- AgF [P63/mmc], electrons: r2SCAN+SOC (remark: The undoped crystal's own electrons and holes change the coefficient by 10 μV/K or more up to 10¹⁹ per cm³ at 300 K, up to 10¹⁹ at 600 K and up to 10²⁰ at 900 K, and the second set's often at heavier doping and lower temperature too. Those values hang on the gap, and on giving electrons and holes the same relaxation time. r2SCAN usually makes a gap too narrow. HSE06 gives these bands a gap of 1.43 eV) Seebeck coefficient (1e+18 cm⁻³ doping, 300 K) -183 μV/K, Seebeck coefficient (1e+19 cm⁻³ doping, 300 K) -180 μV/K, Seebeck coefficient (1e+20 cm⁻³ doping, 300 K) -59 μV/K